First-principles data

Calculations on orthorhombic KWSbO₆ in Ima2 with DFT-r2SCAN yield a magnetic moment of 0.00 μB/atom.

Calculations on monoclinic Ga₂Ge₂O₇ in C2/c with DFT-HSE06 yield a magnetic moment of 0.00 μB/atom.

Calculations on monoclinic silicon ditelluride (SiTe₂) in C2/c with r2SCAN+rVV10 yield a magnetic moment of 0.00 μB/atom.

With DFT-PBEsol, we obtain for RbY3Te4 in P63/mmc a magnetic moment of 0.00 μB/atom.

Calculations on monoclinic NaGe₃SbTe₅ in Cm with r2SCAN+rVV10 yield a magnetic moment of 0.00 μB/atom.

With DFT-r2SCAN, we obtain for Li5MgIn2 in P42/mcm a magnetic moment of 0.00 μB/atom.

Calculations on CaCe(PO4)2 in I-4m2 with r2SCAN+rVV10 yield a magnetic moment of 0.00 μB/atom.

Calculations on tetragonal ThGeSe in I4/mmm with DFT-r2SCAN yield a magnetic moment of 0.00 μB/atom.

With DFT-r2SCAN, we obtain for MgMnTiO4 in Imma a magnetic moment of 0.00 μB/atom.

With r2SCAN+rVV10, we obtain for BiIn2Se3 in Immm a magnetic moment of 0.00 μB/atom.

Calculations on monoclinic La₃Ni₂Ga₃ in C2/m with DFT-r2SCAN yield a magnetic moment of 0.00 μB/atom.

With DFT-r2SCAN, we obtain for monoclinic Zr₂NbC₂ in C2/m a magnetic moment of 0.00 μB/atom.

With DFT-r2SCAN, we obtain for SrLaZnRuO6 in F-43m a magnetic moment of 0.00 μB/atom.

With DFT-r2SCAN, we obtain for Ta2GeC in P63/mmc a magnetic moment of 0.00 μB/atom.

With DFT-r2SCAN, we obtain for CaMgTl in P-62m a magnetic moment of 0.00 μB/atom.

Calculations on tetragonal potassium tetraperoxoniobate (K₃Nb(O₂)₄) in I4̄2m with DFT-r2SCAN yield a magnetic moment of 0.00 μB/atom.